First-principles data

Q: What does DFT (PBEsol) give for the rhombohedral HgO$_2$Zn(10-10) surface (space group R-3m) (slab thickness = 3.7 Å)?
A: The E$_{vac}$ − E$_F$ is 5.2 eV.

Q: What does vdW-DF3-opt1 give for the tetragonal Mg$_4$Zr$_5$(100) surface (space group I4/mmm) (slab thickness = 4.7 Å)?
A: The E$_{vac}$ − E$_F$ is 3.6 eV.

Task: estimate the DFT (LDA) result for the cubic NiSbTe(110) surface (space group P2$_1$3) (slab thickness = 8.9 Å).
Answer: E$_{vac}$ − E$_F$ 4.7 eV

Task: estimate the SG4 result for the hexagonal Al$_3$Ti$_4$(0001) surface (space group P6$_3$/m) (slab thickness = 4.5 Å).
Answer: E$_{vac}$ − E$_F$ 4.3 eV

Task: estimate the SOGGA result for a (110) film of CuGaY$_2$ (thickness ~7 Å, In replacing the outermost Ga atoms).
Answer: E$_{vac}$ − E$_F$ 3.8 eV

Q: What does HISS give for the tetragonal Cu$_3$Pt$_2$(001) surface (space group P4$_2$/m) (slab thickness = 7.6 Å)?
A: The E$_{vac}$ − E$_F$ is 5.2 eV.

Q: What does optB88-vdW give for the (10-10) surface of TaTi2C3 (space group P-3m1) (10.7 Å film)?
A: The E$_{vac}$ − E$_F$ is 4.2 eV.

Task: estimate the HISS result for the orthorhombic Ge$_2$MoPt$_2$Si(010) surface (space group Pmc2$_1$) (slab thickness = 9.3 Å).
Answer: E$_{vac}$ − E$_F$ 4.3 eV

Q: What does DFT (LDA) give for the tetragonal MnPt$_2$Zr(100) surface (space group I4/mmm) (slab thickness = 12.0 Å)?
A: The E$_{vac}$ − E$_F$ is 4.4 eV.

Q: What does DFT (r2SCAN) give for the (11-20) surface of Si3CGe2 (space group P3m1) (5.5 Å film)?
A: The E$_{vac}$ − E$_F$ is 5.0 eV.

Q: What does DFT (PBEsol) give for the rhombohedral AgBPdPt(11-20) surface (space group R3m) (slab thickness = 4.6 Å)?
A: The E$_{vac}$ − E$_F$ is 4.8 eV.

Task: estimate the HISS result for the hexagonal Al$_3$RuSc$_3$Sn$_2$(10-10) surface (space group P-62m) (slab thickness = 6.0 Å).
Answer: E$_{vac}$ − E$_F$ 4.0 eV

Task: estimate the r2SCAN+rVV10 result for the (010) surface of ZrTiN (space group C2/m) (4.7 Å film).
Answer: E$_{vac}$ − E$_F$ 3.3 eV

Q: What does DFT (LDA) give for a sheet of TiSn2S2Se4 (space group C2/m) (2 layers)?
A: The E$_{vac}$ − E$_F$ is 5.9 eV.

Task: estimate the DFT (PBEsol) result for the tetragonal MoRu$_2$Si(110) surface (space group P4/mmm) (slab thickness = 8.1 Å).
Answer: E$_{vac}$ − E$_F$ 4.7 eV

Q: What does rev-vdW-DF2 give for the rhombohedral Al$_4$CoNi$_2$(0001) surface (space group R-3m) (slab thickness = 19.4 Å)?
A: The E$_{vac}$ − E$_F$ is 4.4 eV.